## Y₄Co₃Ga₁₆ intermetallic [P4/mmm], (001) surface, nonmagnetic calculation
r2SCAN meta-GGA results
surface energy: 1.12 J/m2